First-principles data

When the etch step *Al + *NH + HF(g) + HF(g) → *Al-F + *NH-H + HF(g) (HF splitting its H-F bond over Al and NH, with a second HF as the proton's relay) on AlN(10-10), with one OH on each top Al and one H on each top N (0.93 nm² cell) is calculated with RPBE//r2SCAN+rVV10 (remark: not checked against measurements; a higher saddle may lie on the way; other bonds change too; the saddle covers only a later part of the step; the saddle covers only part of the step; the surface is metastable, as it has a lower form), the activation energy of the reverse reaction starting from the adsorbed products is 0.02 eV.
We ran RPBE on r2SCAN geometries on interstitial Cr (Cr(i)) in hexagonal tantalum diboride (No. 191) (remark: not checked against measurements; it pushes an atom of B off its site) and found that its solution energy of Cr relative to bulk Cr is 6.25 eV.
When HCHO* dissociation to CH2* and O* on Ru(0001) with 1.9 preadsorbed methylcyclopentadienyl groups per nm² (supercell area of 1.59 nm²) is calculated with harmonic transition-state theory on optB88-vdW//rev-vdW-DF2 (remark: the same calculation in rev-vdW-DF2 missed its lab check on clean surfaces' barriers), the log10(k_f/s⁻¹) at 200 °C is 5.1, the log10(k_f/s⁻¹) at 300 °C is 6.5, the log10(k_f/s⁻¹) at 400 °C is 7.5 and the log10 k_b (s⁻¹ per site, unit coverages) at 300 °C is -2.0.
When gaseous Ga2(C5H10N)2(Me)4 (C5H10N has SMILES [NH-]C1CCCC1) (from the crystal with space group P21, hypothetical packing copied from the Al analogue) is calculated with rev-vdW-DF2, the dipole moment is 0.15 D, the lowest harmonic wavenumber is 23 1/cm, the average length of the Ga–C bonds is 1.979 Å and the average length of the Ga–N bonds is 2.040 Å.
We ran rev-vdW-DF2 on the elementary step SiI3N(CH3)2* → SiI2N(CH3)2* + I* on the Si-terminated (210) surface of HfSi (cell with b < c < a) (remark: this method missed its lab check; it probably has a faster way to split; further bonds break past the saddle) and found that its apparent activation energy relative to the gas-phase reactant is -2.39 eV.
We ran RPBE//r2SCAN+rVV10 on the reaction Al* + 3 F* + THF(g) → AlF3(THF)(g) at the added Al atom (originally bonded to 5 F) on α-AlF3 (01-12) surface with one additional AlF3 unit on it (1.92 nm² supercell) (remark: not checked against measurements) and found that its net reaction energy per atom removed is 0.57 eV.
When surface-bound AlI2 on aluminum-terminated NiAl(100) is calculated with r2SCAN+rVV10//rev-vdW-DF2 (remark: the same calculation in rev-vdW-DF2 missed its lab check; an adsorbate has partly split; some starts fell apart, so it may be short-lived), the E_form (ref. Al(s), HI(g), H2(g)) is -3.98 eV.
When the gas-phase protolysis MoH2(EtCp)2 + HCl → MoH(EtCp)2Cl + H2 is calculated with transition-state theory with Eckart tunneling on r2SCAN-D4//ωB97X-D3(BJ) (remark: the same calculation in ωB97M-V missed its lab check on rates), the log10(k_∞/cm³ molecule⁻¹ s⁻¹) at 100 °C is -27.0, the log10(k_∞/cm³ molecule⁻¹ s⁻¹) at 200 °C is -24.1, the log10(k_∞/cm³ molecule⁻¹ s⁻¹) at 300 °C is -22.2 and the log10(k_∞/cm³ molecule⁻¹ s⁻¹) at 400 °C is -20.7.
When a bilayer of SnSSe (Se-Sn-S from the bottom) on GaSe midway between AbbA BaC and AbbA CbA stacking (stacking written from the bottom layer up, anion sites capitalized, lattice mismatch fully accommodated by strain) is calculated with optB86b-vdW (remark: not checked against measurements), the electrostatic potential of the top vacuum region relative to the bottom one is -409.3 mV.
When the reaction Al(acac)(CH3)2* → Al(acac)(CH3)* + CH3* on Al-terminated Ni2Al3(10-11) (acac: acetylacetonate) is calculated with harmonic transition-state theory on RPBE//rev-vdW-DF2, the log10(k_f/s⁻¹) at 200 °C is 7.8, the log10(k_f/s⁻¹) at 300 °C is 8.5, the log10(k_f/s⁻¹) at 400 °C is 9.0, the log10 k_b (s⁻¹ per site, unit coverages) at 300 °C is 3.2 and the log10 of the probability of reaction per surface impingement from the gas at 300 °C is -4.6.
We ran r2SCAN+rVV10 on initially clean Nb(110) after adsorption of 3.3 I atoms per nm² (0.92 nm² supercell) (remark: from a provisional projection) and found that its average I–Nb ICOHP of added I bonded to 3 Nb is -1.85 eV and its ICOBI-derived mean bond order of I–Nb bonds formed by added I having 3 Nb in the first coordination shell is 0.33.
We ran r2SCAN meta-GGA on an In atom (bonded to 5 O; 2.88 Å from the defect) at interstitial H (charge -1; as H on metal; nearest metals In at 1.7 Å, In at 2.1 Å, In at 2.9 Å, Ga at 3.0 Å and In at 3.6 Å) in amorphous In-Ga mixed oxide with a molar In-to-Ga ratio of 3:1 (remark: not checked against measurements; a learned potential made the glass; usually not the lowest form at this charge; includes a lasting rearrangement of the glass; without the cell's charged background, about 0.2 eV higher per unit of positive charge; with the core hole its sign may differ) and found that its In 1s binding energy shift in the initial-state approximation, relative to the In mean in the pristine film is -0.01 eV and its In 1s binding energy shift without final-state effects, relative to the same atom in the absence of the defect is -0.27 eV.
When gaseous InMe(NH2) (name: amido(methyl)indium) is calculated with G0W0@ωB97X-D3(BJ)//ωB97X-D3(BJ) (remark: not checked against measurements), the negative of the energy of occupied level 1 relative to vacuum, counted from the highest, degenerate levels grouped is 7.4 eV, the negative of the energy of occupied level 2 relative to vacuum, counted from the highest, degenerate levels grouped is 9.0 eV, the negative of the energy of occupied level 3 relative to vacuum, counted from the highest, degenerate levels grouped is 10.0 eV, the negative of the energy of occupied level 4 relative to vacuum, counted from the highest, degenerate levels grouped is 10.7 eV, the negative of the energy of occupied level 5 relative to vacuum, counted from the highest, degenerate levels grouped is 13.3 eV and the negative of the energy of occupied level 6 relative to vacuum, counted from the highest, degenerate levels grouped is 13.9 eV.
We ran B3LYP-D4/C-PCM on the Si-Si bond of the silicon native-oxide cluster model SiH(OSiH3)(SiH3)-SiH3 undergoing oxidation by H2O2 plus HCl in aqueous solution (3 extra explicit H2O, preassociated etchant at 1 mol/L, concerted oxidation) (remark: this method missed its lab check) and found that its Gibbs energy change at 25 °C on going from the structure at the foot of the ωB97M-V barrier to the one at its top is 110.9 kJ mol⁻¹.
When gaseous CMe (name: methylcarbon) is calculated with binary-encounter-Bethe (BEB) theory on G0W0 levels//ωB97X-D3(BJ) (remark: not checked against measurements), the electron energy at which the ionization cross section peaks is 72 eV.
We ran rev-vdW-DF2//r2SCAN+rVV10 on the reaction Ga* + 3 F* + 2 CF3COOH(g) → Ga vacancy + GaF(CF3COO)2(g) + 2 HF(g) at a top Ga atom (originally bonded to 5 F) on GaF3(01-12) slab at its fivefold-coordinated site (2.01 nm² supercell) (remark: r2SCAN+rVV10 missed its lab check on which materials etch) and found that its net reaction energy per atom removed is 3.43 eV.